| Formula | Symmetry | System | Method | Remark | Result | measured |
|---|---|---|---|---|---|---|
| WRh₃ | P6₃/mmc | Cr incorporated on the Rh sublattice, 1 out of 18 | r²SCAN | - | mean density of states in a window of roughly ±0.4 eV centred on EF 0.635 states/eV per atom | - |
| Ca₄Sb₂N | I4/mmm | (100) slab, 9.5-Å-thick slab | HSE06 | - | vacuum work function 4.2 eV | - |
| Ti₃NbCo₄Si₄ | Pm | - | MACE-MPA-0 (machine-learned potential) | - | bulk modulus K 143 GPa | - |
| Co₅Cu₂ | Immm | (100) slab, 4.9-Å-thick slab | AM05 | doubtful | spin polarization near EF -66.51 % | - |
| In3GaAl4As8 | Cm | Pb substituting for In (site 3 of 3), 1 in 6 | HSE06 | - | calculated widest band gap in the vicinity of the Fermi level 0.475 eV; calculated HOMO-LUMO gap 0.000 eV | - |
| MnPt₃Ni₈ | P2/m | neutral antisite Ni on the Pt sublattice (next to 12 Ni), periodic cell with 24 atoms | r²SCAN | - | mean density of states in a window of roughly ±0.4 eV centred on EF 0.970 states/eV per atom; spin polarization near EF -62.26 %; total spin moment ms of the cell 22.71 μ_B; maximum site-projected spin moment 3.829 μ_B | - |
| Fe2TlS2 | I4/mmm | (100) surface, 5.4 Å film | BEEF-vdW | doubtful | magnetic moment 0.4 μB/atom | - |
| MgZnO₂ | P3m1 | neutral Zn monovacancy, periodic cell with 36 atoms | r²SCAN | - | total spin moment ms of the cell 2 μ_B; maximum site-projected spin moment 0.292 μ_B | - |
| Ru₂PtCuAl₂ | P4/mmm | (110) slab, 8.5-Å-thick slab | HSE06 | - | vacuum work function 4.7 eV | - |
| Ta7V6 | R-3m | (10-11) surface, 8.6 Å film | PBEsol | - | vacuum work function 4.1 eV | - |
| PuH3 | P-3m1 | - | HSE06 | - | mean density of states in a window of roughly ±0.4 eV centred on EF 0.015 states/eV per atom; maximum site-projected spin moment 4.052 μ_B | - |
| Hg₅SeTe₄ | Cm | (010) slab, 9.1-Å-thick slab | HSE06 | doubtful: the cells may differ in a second way, such as a distortion that only some of them made, so their differences needn't come from the stated change | valence band maximum below the vacuum level 5.4 eV | - |
| Mg₂Au₄AgZn | P4/mmm | neutral antisite Au on the Ag sublattice, 32-atom supercell, referenced to the pure elements | GAM | doubtful: it includes the strain energy of another functional's geometry | formation energy 0.0 eV | - |
| ScTi₄In₅ | P4/mmm | (110) slab, 8.5-Å-thick slab | HSE03 | doubtful | spin polarization near EF 0.47 %; maximum site-projected spin moment 1.183 μ_B | - |
| NaNbO3 | R3c | - | r²SCAN | - | average ε∞ 4.774; long-wavelength index of refraction (isotropic average) 2.185; refractive index difference ne − no -0.080 | - |
| Hf₃Si₂ | P4/mbm | (100) slab, 14.0-Å-thick slab | HSE06 | - | mean density of states in a window of roughly ±0.2 eV centred on EF 0.516 states/eV per atom | - |
| Ir₄CuAl₅ | P4/mmm | (110) slab, 8.4-Å-thick slab | HSE06 | - | calculated electronic band gap 0.0 eV | - |
| Ba3Cu4P4 | P-3m1 | neutral P interstitial, 33-atom cell, from the pure elements | PBEsol | - | formation energy 0.0 eV | - |
| MoMnInC | P-3m1 | V substituting for Mn, 1 in 8 | PBEsol | - | mean density of states in a window of roughly ±0.4 eV centred on EF 0.613 states/eV per atom; spin polarization near EF -11.91 %; total spin moment ms of the cell 14.47 μ_B; maximum site-projected spin moment 2.020 μ_B | - |
| CsHO | Cmc2₁ | - | HSE06 | - | volume per atom 19 Å^3/atom | - |
| KAgInCl6 | C2 | - | r2SCAN+SOC | doubtful: it includes the strain energy of another functional's geometry | formation energy -1.3 eV atom⁻¹ | - |
| NbAgGa2 | P4/mmm | Ge substituting for Ga, 1 in 16 | r²SCAN | - | substitution energy E_sub 0.6 eV | - |
| NaLa2NbO6 | R3 | Ce substituting for La (site 2 of 2), 1 in 6 | HSE06 | doubtful | calculated widest band gap in the vicinity of the Fermi level 3.407 eV | - |
| Rh3CuAl2 | P4/mmm | neutral Cu-on-Rh antisite (8-fold site), 24-atom cell | r²SCAN | - | mean density of states in a window of roughly ±0.4 eV centred on EF 0.408 states/eV per atom | - |
| La₃Y₂Sn₃ | P6₃/mcm | Bi incorporated on the Sn sublattice, 1 out of 12 | r²SCAN | - | unit cell dimension a 9.324 Å; unit cell dimension c 6.820 Å; mean distance between the dopant and its 11 nearest neighbours 3.513 Å; change in average atomic volume 0.107 % | - |
| MgAg₂Ga₅ | Pbam | Zn incorporated on the Ga sublattice (site 2 of 3), 1 out of 20 | GAM | - | mean density of states in a window of roughly ±0.4 eV centred on EF 0.308 states/eV per atom | - |
| TaNbNi₂ | Imma | - | r²SCAN | - | transverse elastic wave velocity in the polycrystal 2.644 km s⁻¹; Debye temperature derived from elastic moduli 363.8 K | - |
| TiIrSi | Pnma | - | LDA | - | mean density of states in a window of roughly ±0.4 eV centred on EF 0.651 states/eV per atom | - |
| calcium metatantalate (CaTa₂O₆) | C2/m | - | revPBE0 | - | calculated widest band gap in the vicinity of the Fermi level 6.672 eV; calculated HOMO-LUMO gap 6.672 eV | CaTa2O6 (phase not stated): band gap 4.0 eV |
| V₅MnFe₄ | P4/mmm | (110) slab, 4.0-Å-thick slab | r²SCAN | doubtful | surface formation energy 2.3 J m⁻² | - |
| Ru2Si | Pnma | - | r²SCAN | - | mean density of states in a window of roughly ±0.4 eV centred on EF 0.741 states/eV per atom | - |
| K₂SrSnBr₆ | R3 | - | DD-r2SCANH | - | calculated widest band gap in the vicinity of the Fermi level 5.641 eV; calculated HOMO-LUMO gap 5.641 eV | - |